- Ga8P7As [Fmm2], neutral As-on-Ga antisite (site 4 of 4), 32-atom cell: LDA theoretical largest gap near E<sub>F</sub> 0.252 eV, theoretical HOMO-LUMO gap 0.252 eV
- Ag<sub>2</sub>AuPt(11-20) surface [No. 187], 7.0 Å film: MS-PBEl D(E) averaged from about 0.2 eV below to about 0.2 eV above E<sub>F</sub> 0.390 states/eV per atom
- NiRh<sub>2</sub>MgN [No. 123], Ga<sub>Ni</sub> defect, 1 in 6: PBEsol substitution energy 0.3 eV
- Ba2BiTaO6 [R-3], Ir substituting for Bi, 1 in 4: MS0 (remark: doubtful: it includes the strain energy of another functional's geometry) substitution energy 2.7 eV
- beta-As2Te3 [R-3m], Bi substituting for Te (6-fold site), 1 in 21: r2SCAN+D3(BJ)-ATM theoretical largest gap near E<sub>F</sub> 0.219 eV, theoretical HOMO-LUMO gap 0.000 eV [experimental value: undoped As2Te3 (amorphous): optical gap 0.83 eV (298 K, Tauc gap)]
- MoSeTe, As<sub>Te</sub> defect in a sheet, 1 in 12: PBEsol (remark: doubtful) vacuum work function 5.0 eV
- Sn<sub>2</sub>PbS<sub>2</sub>Se [No. 36]: GW (G0W0 from r2SCAN) theoretical minimum direct band gap 1.106 eV
- AlV<sub>3</sub>Nb<sub>2</sub> [No. 194], Ti<sub>Nb</sub> defect, 1 in 12: r2SCAN+rVV10 D(E) averaged from about 0.4 eV below to about 0.4 eV above E<sub>F</sub> 1.052 states/eV per atom
- BiKSSe [No. 160], Va<sub>S</sub><sup>0</sup> defect, 28-atom cell, from the pure elements: HSE06 E<sub>f</sub> 2.3 eV
- MoW<sub>4</sub>Ta(11-20) surface [No. 164], 11.2 Å film: r2SCAN average nearest-neighbor distance ⟨d<sub>NN</sub>⟩ 2.701 Å, vertical distance between the film's topmost and bottommost nuclei 9.046 Å, smallest interatomic separation 2.657 Å
- Cr2FeGaN [P4/mmm], neutral Cr-on-Fe antisite, 30-atom cell: PBEsol D(E) averaged from about 0.4 eV below to about 0.4 eV above E<sub>F</sub> 0.968 states/eV per atom, DOS spin polarization near E<sub>F</sub> -4.15 %, total spin moment per cell 7.198 Bohr magnetons, maximum site-projected spin moment 1.165 Bohr magnetons
- AgC<sub>2</sub>N<sub>3</sub> (silver(I) dicyanamide) [No. 62], Mo<sub>Ag</sub> defect, 1 in 8: r2SCAN+rVV10 (remark: doubtful: differences from other cells or methods may come from unequal k-meshes, smearings or other settings) maximum site-projected spin moment 2.490 Bohr magnetons
- AlCoIrV [No. 216]: PBEsol E<sub>f</sub> -0.5 eV atom⁻¹
- Sn<sub>3</sub>Sr<sub>4</sub>Si [No. 25]: LDA D(E) averaged from about 0.4 eV below to about 0.4 eV above E<sub>F</sub> 0.438 states/eV per atom
- zinc-blende BeS [F-43m], Sb substituting for S, 1 in 27: mBEEF theoretical largest gap near E<sub>F</sub> 2.355 eV, theoretical HOMO-LUMO gap 0.000 eV [experimental value: undoped BeS (F-43m): band gap 5.5 eV]
- CuMoTiHf [No. 99], Va<sub>Hf</sub><sup>0</sup> defect, 32-atom cell, from the pure elements: HSE06 (remark: doubtful: it includes the strain energy of another functional's geometry) E<sub>f</sub> 3.5 eV
- Al<sub>2</sub>AuPtCa [No. 42]: PET-MAD-S 1.6 (machine-learned potential) polycrystalline shear modulus in the Voigt-Reuss-Hill approximation 31.57 GPa, Young's modulus (Voigt–Reuss–Hill average) 85.17 GPa, Poisson's ratio (Voigt–Reuss–Hill average) 0.349, polycrystalline longitudinal sound velocity 4.067 km/s, aggregate shear-wave velocity V<sub>S</sub> 1.958 km/s, θ<sub>D</sub> from elastic constants 243.0 K
- Ta (tantalum metal) [No. 229], (001) face, 8.2 Å film: r2SCAN D(E) averaged from about 0.2 eV below to about 0.2 eV above E<sub>F</sub> 0.757 states/eV per atom
- ZrO<sub>2</sub> (zirconium oxide), (110) film, about 7 Å thick: WC electron affinity 2.6 eV
- Mn<sub>2</sub>La<sub>3</sub>N<sub>5</sub> [No. 71]: PET-OMat-S (machine-learned potential) (remark: not the ground state) E<sub>f</sub> -1.1 eV atom⁻¹
- AlY<sub>3</sub>N [No. 221]: LDA D(E) averaged from about 0.4 eV below to about 0.4 eV above E<sub>F</sub> 0.393 states/eV per atom
- Hg4ZnSeTe4 [I-4], Cd substituting for Hg, 1 in 12: r2SCAN substitution energy -0.8 eV
- GaPtCoTi(100) surface [No. 119], 3.9 Å film: LDA (remark: doubtful: it includes the strain energy of another functional's geometry) surface energy σ 2.4 J m⁻²
- Pt<sub>5</sub>V<sub>4</sub>Nb(101) surface [No. 123], 10.7 Å film: HISS vacuum work function 4.5 eV